crystal & space group & functional & remark & formation energy [eV/atom] \\
\hline
CaLa2Ag6 & P6/mmm & vdW-DF-cx & doubtful: it includes the strain energy of another functional's geometry & -0.25 \\
Sc2BiSbSe6 & Cm & SevenNet-0+D3(BJ) (machine-learned potential) & - & -1.02 \\